Compound	Case	Functional	Remark	Ga 1s XPS binding energy shift (initial-state approximation) referenced to the mean of all Ga sites in the defect-free film [eV]	Ga 1s BE shift (initial state only, same atom, defective minus pristine) [eV]
amorphous InGaZnO4 of low density (4.75 g/cm³)	Ga atom (bonded to 4 O; 3.56 Å from the defect) at interstitial H (charge +1; as a hydroxyl; nearest metals Ga at 2.4 Å, In at 2.7 Å, Zn at 2.9 Å, In at 2.9 Å and Zn at 3.2 Å)	DFT (r2SCAN)	not checked against measurements; a learned potential made the glass; without the cell's charged background, about 0.2 eV higher per unit of positive charge; with the core hole its sign may differ	-0.10	0.05